Task: estimate the r2SCAN+SOC result for tetragonal AgCuAu2Sc2 (I4/mmm, no. 139).
Answer: volume per atom 17.5 A^3/atom

Q: What does GW (G0W0@r2SCAN) give for tetragonal AlIn2N3 (I-4m2, no. 119) ((001) in-plane biaxial strain of -0.75%)?
A: The theoretical bandgap is 1.42 eV.